Calculated properties

Formula & Space group & Functional & Remark & Result & experiment \\
\hline
SrMg₂Sb₂(0001)/InP(110) & - & r2SCAN+rVV10 with HSE06 band edges & - & VBO (SrMg₂Sb₂ relative to InP) 0.538 eV; CBO (SrMg₂Sb₂ relative to InP) 0.450 eV & - \\
BiFeO₃(112̄0)/Si(110) & - & r2SCAN+rVV10 with HSE06 band edges & - & VBO (BiFeO₃ relative to Si) -2.19 eV; CBO (BiFeO₃ relative to Si) 0.0754 eV & - \\
film of Al(111) on Cu₂GeTe₃(101) & - & r2SCAN+rVV10 & - & W_sep 1.31 J/m^2; minimum atom–atom distance between film and substrate 2.50 Å; work function of Al minus that of Cu₂GeTe₃ -0.567 eV & - \\
film of InNbO₄(110) on SiC(110) [F4̄3m] & - & r2SCAN+rVV10 & - & W_sep 2.43 J/m^2; minimum atom–atom distance between film and substrate 1.68 Å; interfacial dipole shift -0.876 eV & - \\
BaAl₂Te₄(100)/MoSe₂(0001) & - & r2SCAN+rVV10 with HSE06 band edges & - & VBO (BaAl₂Te₄ relative to MoSe₂) -0.428 eV; CBO (BaAl₂Te₄ relative to MoSe₂) 0.182 eV & - \\
Ti6N & P-31m & r²SCAN & - & volume per atom 15.4 Å^3/atom & - \\
Ag(001) deposited on SrO-ended SrTiO₃(001) & - & r2SCAN+rVV10 with HSE06 band edges & - & φBn 1.33 eV & - \\
SrHCl(001)/MoSe₂(0001), coincidence cell 2 & - & r2SCAN+rVV10 with HSE06 band edges & - & VBO (SrHCl relative to MoSe₂) -1.57 eV; CBO (SrHCl relative to MoSe₂) 2.07 eV & - \\
CdZnTe₂(112) [zincblende (110)]/MgCl₂(0001) & - & r2SCAN+rVV10 with HSE06 band edges & - & VBO (CdZnTe₂ relative to MgCl₂) 3.63 eV; CBO (CdZnTe₂ relative to MgCl₂) -1.84 eV & - \\
Be on Ge(110) & - & r²SCAN & - & interfacial energy σ 1.66 J/m^2 & - \\
interface of Al₀.₈₁₂₅Ga₀.₁₈₇₅As₀.₃₁₂₅P₀.₆₈₇₅ with AlP grown on AlP(110) & - & HSE06 + SOC & - & CBO (AlP relative to Al₀.₈₁₂₅Ga₀.₁₈₇₅As₀.₃₁₂₅P₀.₆₈₇₅) -0.131 eV; VBO (Al₀.₈₁₂₅Ga₀.₁₈₇₅As₀.₃₁₂₅P₀.₆₈₇₅ relative to AlP) 0.412 eV; calculated Eg(Al₀.₈₁₂₅Ga₀.₁₈₇₅As₀.₃₁₂₅P₀.₆₈₇₅) 1.97 eV; calculated Eg(AlP) 2.25 eV & - \\
film of InGaP₂(112) [zincblende (110)] on Lu₂O₃(110) & - & r2SCAN+rVV10 & - & W_sep 0.779 J/m^2; minimum atom–atom distance between film and substrate 1.94 Å; interfacial dipole shift 1.74 eV & - \\
Cu(111) on GaSe(0001) [P6₃/mmc], coincidence cell 2 & - & r2SCAN+rVV10 with HSE06 band edges & this method failed a lab check: a barrier's change between two metals on one substrate & φBn 0.434 eV; φBp 1.36 eV & Cu on GaSe: Schottky barrier for holes = 0.68 eV (single crystal, internal photoemission) \\
PdTe₂(0001) on Ba₂BiSbO₆(0001) & - & r2SCAN+rVV10 with HSE06 band edges & this method failed a lab check: a barrier's change between two metals on one substrate & φBn 2.33 eV; φBp 0.368 eV & - \\
KLaO₂(101̄4)/MgH₂(100), coincidence cell 2 & - & r2SCAN+rVV10 with HSE06 band edges & - & VBO (KLaO₂ relative to MgH₂) 1.41 eV; CBO (KLaO₂ relative to MgH₂) 1.66 eV & - \\
film of ZnSb₂O₆(100) on BP(110) & - & r2SCAN+rVV10 & - & W_sep 3.83 J/m^2; minimum atom–atom distance between film and substrate 1.44 Å; interfacial dipole shift 0.538 eV & - \\
bilayer with MoSeTe on top of Mo₀.₅W₀.₅Se₂ & - & HSE06 with r2SCAN's spin-orbit shift & - & calculated Eg(Mo₀.₅W₀.₅Se₂) 1.76 eV; calculated Eg(MoSeTe) 1.59 eV & - \\
NiAs(101̄0) on Y₂O₃(110) & - & r2SCAN+rVV10 with HSE06 band edges & this method failed a lab check: a barrier's change between two metals on one substrate & φBn 2.53 eV; φBp 3.14 eV & - \\
In(101) on BeO(11−20) (wurtzite structure) & - & r2SCAN+rVV10 & this method failed a lab check: a work of adhesion's change between two substrates & W_sep 0.340 J/m^2; min(W_sep, 2γ_metal) 0.343 J/m^2; Young's contact angle 110 ° & - \\
film of LaMg(111) on hexagonal MoS₂(0001) & - & r2SCAN+rVV10 & - & minimum atom–atom distance between film and substrate 2.60 Å; interfacial dipole shift -1.21 eV & - \\
t-ZrO₂(100)/YNiBi(110) & - & r2SCAN+rVV10 with HSE06 band edges & - & VBO (ZrO₂ relative to YNiBi) -4.67 eV; CBO (ZrO₂ relative to YNiBi) 0.803 eV & - \\
yttrium iron carbide (Y₂Fe₂C₃) & C2/m, monoclinic & r²SCAN & - & volume per atom 13.2 Å^3/atom & - \\
Pd₃Ta electrode on ZrO₂ & - & r2SCAN with HSE06 band edges & a learned potential made the glass; doubtful & φBp 3.54 eV & - \\
film of IrO₂(100) on Gd₂O₃(110) & - & r2SCAN+rVV10 & this method failed a lab check: work of separation & W_sep 1.82 J/m^2 & - \\